Computed values

rutile GeO2 in P42/mnm, (100) surface, 17.7 Å film / PBEsol / surface energy: 1.06 J/m²
Pb3C2Ge in P3m1, (11-20) facet, 4.0 Å film / r2SCAN (remark: doubtful: it includes the strain energy of another functional's geometry) / surface energy: 0.58 J/m²
corundum-type Ga2O3, (0001) facet, 6.7 Å film / PBEsol / surface energy: 1.02 J/m²
AlCu2N2I in I-4m2, (100) facet, 5.7 Å film / PBE / surface energy: 0.63 J/m²
GaBSb2 in R3m, (11-20) facet, 4.0 Å film / PET-OMAD-S (machine-learned potential) / surface energy: 0.49 J/m²
SnGeO4 in P-421m, (001) surface, 12.2 Å film / PBE (remark: doubtful: it includes the strain energy of another functional's geometry) / surface energy: 2.07 J/m²
NbTaC2 in P-6m2, (11-20) facet, 6.1 Å film / RPBE (remark: doubtful: it includes the strain energy of another functional's geometry) / surface energy: 2.45 J/m²
phenacite-type Ge3N4, (0001) facet, 4.6 Å film / TPSS (remark: doubtful: it includes the strain energy of another functional's geometry) / surface energy: 2.03 J/m²
GeSi2N4 in P2_1/m, (010) facet, 7.4 Å film / r2SCAN (remark: doubtful: it includes the strain energy of another functional's geometry) / surface energy: 2.75 J/m²
Al3NiPtTi in Amm2, (010) facet, 7.8 Å film / PBEsol / surface energy: 1.85 J/m²
Hf2CSi in Imm2, (100) facet, 6.2 Å film / r2SCAN / surface energy: 1.82 J/m²
layered α-AlLiO2, (11-20) facet, 11.2 Å film / rigid-ion Morse (force field) / surface energy: 2.64 J/m²
9R-ZnS in R3m, (11-20) facet, 7.5 Å film / PBE (remark: doubtful: it includes the strain energy of another functional's geometry) / surface energy: 0.37 J/m²
InCuTe2 in I-42d, (110) facet, 4.5 Å film / PBEsol+D3 / surface energy: 0.54 J/m²
beta-Sn3N4 in P6_3/m, (0001) facet, 3.5 Å film / vdW-DF (remark: doubtful: it includes the strain energy of another functional's geometry) / surface energy: 0.88 J/m²
Ti2CO in R-3m, (10-10) facet, 3.5 Å film / PBE (remark: doubtful: it includes the strain energy of another functional's geometry) / surface energy: 2.49 J/m²
KNO3-IV, (010) facet, 7.9 Å film / PBEsol+D3 / surface energy: 0.46 J/m²
NbP in I4_1md, (110) facet, 5.9 Å film / TPSS (remark: doubtful: it includes the strain energy of another functional's geometry) / surface energy: 2.29 J/m²
Sn4GeS3Te2 in R3m, (010) facet, 6.2 Å film / PBEsol / surface energy: 0.40 J/m²
In3PAsSb in Imm2, (010) facet, 8.7 Å film / PBEsol / surface energy: 0.52 J/m²
Al3Ga2As3Sb2 in Cm, (010) facet, 4.2 Å film / PBE / surface energy: 0.45 J/m²
InAu in P4/mmm, (110) facet, 8.0 Å film / revPBE (remark: doubtful: it includes the strain energy of another functional's geometry) / surface energy: 0.21 J/m²
MoP in P-6m2, (11-20) facet, 8.1 Å film / PBE / surface energy: 2.40 J/m²
ScAlO3 in C2/m, (001) surface, 11.5 Å film / SevenNet-0 (machine-learned potential) / surface energy: 1.48 J/m²
Co2AsI in P-6m2, (11-20) facet, 9.0 Å film / r2SCAN (remark: doubtful: it includes the strain energy of another functional's geometry) / surface energy: 0.45 J/m²
Pt2Mo-type Ni2V in Immm, (100) facet, 5.0 Å film / PBEsol / surface energy: 3.06 J/m²
CoAl3 in Pm-3m, (111) facet, 8.6 Å film / LDA / surface energy: 1.01 J/m²
GaAlN2 in P3m1, (11-20) facet, 4.7 Å film / PBEsol / surface energy: 2.23 J/m²
Zn3Mg2S5 in R3m, (11-20) facet, 3.9 Å film / PBEsol / surface energy: 0.46 J/m²
ScGaAlN3 in P3m1, (11-20) surface, 4.8 Å film / PBE (remark: doubtful: it includes the strain energy of another functional's geometry) / surface energy: 1.64 J/m²
TaN in P-62m, (10-10) facet, 10.5 Å film / PBE (remark: doubtful: it includes the strain energy of another functional's geometry) / surface energy: 3.46 J/m²
MoWN2 in P-6m2, (11-20) facet, 4.3 Å film / PBE (remark: doubtful: it includes the strain energy of another functional's geometry) / surface energy: 2.02 J/m²